Calculated properties

- clean (100)-oriented TiN surface, intact adsorbed NO, coverage = 0.86/nm2: r²SCAN on r²SCAN+rVV10 geometries WF after adsorption 3.53 eV
- clean Ru(0001), intact adsorbed CoCp(CO)2, coverage = 0.99/nm2: r²SCAN on r²SCAN+rVV10 geometries (remark: at best metastable, as a reacted form is lower) WF after adsorption 4.25 eV